Simulation summary

1. monoclinic Al₃As₈B₄In [Cm], neutral As-on-B antisite defect (site 2 of 4), supercell size: 48 atoms: LDA electronic DOS in a window of about ±0.4 eV centered on the Fermi energy 0.110 states/eV per atom
2. LuCo2Ge2 [I4/mmm]: r²SCAN+SOC electronic DOS in a window of about ±0.4 eV centered on the Fermi energy 0.548 states/eV per atom